compound & symmetry & case & method & result & observed \\
\hline
La7O48RuSb8Ti8 & P312, No. 149 & - & r²SCANh & density ρ 5.57 g cm⁻³; energy relative to competing phases 50 meV/atom & - \\
CaZrPd2 & P4/mmm & - & r2SCAN & density ρ 6.93 g cm⁻³; energy relative to competing phases 1 meV/atom; E_coh 4.68 eV/atom; electronic density of states at the Fermi level N(EF) 0.63 per eV per atom & - \\
O32TaTi15 & P-4m2, No. 115 & - & r²SCANh & density ρ 4.28 g cm⁻³; energy relative to competing phases 0 meV/atom & - \\
Cu16Hg8AuSi7Te24S8 & P1 & - & r²SCAN+rVV10 & density ρ 6.49 g cm⁻³; E_coh 3.21 eV/atom; electronic density of states at the Fermi level N(EF) 0.17 per eV per atom & - \\
hafnium orthosilicate & F-43m, No. 216 & - & r2SCAN & density ρ 3.26 g cm⁻³; energy relative to competing phases 222 meV/atom; E_coh 6.96 eV/atom & HfSiO4 (hafnon, zircon type, I41/amd): density = 7 g/cm³ \\
ordered Sn0.25Ge0.25Si0.5 & I-42d, No. 122 & - & r²SCAN+rVV10 & density ρ 4.30 g cm⁻³; energy relative to competing phases 96 meV/atom; E_coh 4.19 eV/atom & - \\
BiSb3Te6 & R3m & - & r²SCAN+rVV10 & density ρ 6.66 g cm⁻³; energy relative to competing phases 2 meV/atom; E_coh 2.76 eV/atom & - \\
Ir3Ni3Ti2 & Pmmm, No. 47 & - & r²SCAN+rVV10 & density ρ 13.72 g cm⁻³; energy relative to competing phases 13 meV/atom; E_coh 6.54 eV/atom; electronic density of states at the Fermi level N(EF) 0.53 per eV per atom & - \\
Ba7InTa16O48 & Cm & - & B3LYP & density ρ 6.83 g cm⁻³; energy relative to competing phases 22 meV/atom & - \\
BInTi3 & Pm-3m, No. 221 & - & r2SCAN & density ρ 5.54 g cm⁻³; energy relative to competing phases 16 meV/atom; E_coh 5.00 eV/atom; electronic density of states at the Fermi level N(EF) 0.29 per eV per atom & - \\
Ga4SbAs3 & P-43m & - & r²SCAN+rVV10 & density ρ 5.41 g cm⁻³; energy relative to competing phases 29 meV/atom; E_coh 3.36 eV/atom & - \\
Li4O8Zr3 & C2/m, No. 12 & - & r²SCAN+rVV10 & density ρ 4.31 g cm⁻³; energy relative to competing phases 150 meV/atom; E_coh 6.15 eV/atom & - \\
CaFe2O6 & P-31m, No. 162 & - & r2SCAN & density ρ 4.04 g cm⁻³; energy relative to competing phases -37 meV/atom; E_coh 4.94 eV/atom & - \\
lithium aluminum ditelluride & I-42d, No. 122 & - & r2SCAN & density ρ 3.97 g cm⁻³; energy relative to competing phases -57 meV/atom; E_coh 3.28 eV/atom & - \\
HfIn2Mg & P4/mmm, No. 123 & - & r2SCAN & density ρ 8.52 g cm⁻³; energy relative to competing phases 4 meV/atom; E_coh 3.46 eV/atom; electronic density of states at the Fermi level N(EF) 0.31 per eV per atom & - \\
Ca2N5W2 & C2/m, No. 12 & - & r2SCAN & density ρ 6.58 g cm⁻³; energy relative to competing phases 66 meV/atom; E_coh 5.83 eV/atom; electronic density of states at the Fermi level N(EF) 0.15 per eV per atom & - \\
OsSi16Ti15 & Cm, No. 8 & - & r2SCAN & density ρ 4.82 g cm⁻³; energy relative to competing phases 53 meV/atom; E_coh 5.51 eV/atom; electronic density of states at the Fermi level N(EF) 0.50 per eV per atom & - \\
ZnSnBi2 & I-42d & - & r2SCAN & density ρ 7.20 g cm⁻³; energy relative to competing phases 47 meV/atom; E_coh 2.28 eV/atom; electronic density of states at the Fermi level N(EF) 0.05 per eV per atom & - \\
Co2InZr2 & P4/mbm, No. 127 & - & r2SCAN & density ρ 7.91 g cm⁻³; energy relative to competing phases 0 meV/atom; E_coh 4.98 eV/atom; electronic density of states at the Fermi level N(EF) 0.73 per eV per atom & - \\
ScTe4Zr2 & C2/m, No. 12 & - & r2SCAN & density ρ 6.26 g cm⁻³; energy relative to competing phases 14 meV/atom; E_coh 4.69 eV/atom; electronic density of states at the Fermi level N(EF) 0.47 per eV per atom & - \\
Cd12NiTe16Zn3 & Fmm2, No. 42 & - & r²SCAN+rVV10 & density ρ 5.79 g cm⁻³; energy relative to competing phases 32 meV/atom; E_coh 2.53 eV/atom & - \\
C18Hf27N10 & P3m1, No. 156 & spin-unpolarized & r2SCAN & density ρ 12.78 g cm⁻³; E_coh 7.82 eV/atom; electronic density of states at the Fermi level N(EF) 0.145 per eV per atom & - \\
Hf2ZrN4 & Cmcm & - & r2SCAN & density ρ 9.99 g cm⁻³; energy relative to competing phases -5 meV/atom; E_coh 7.25 eV/atom & - \\
kesterite-type copper zinc tin selenide & - & - & r2SCAN & density ρ 5.63 g cm⁻³; energy relative to competing phases 6 meV/atom; E_coh 3.30 eV/atom & density = 5.67 g/cm³ \\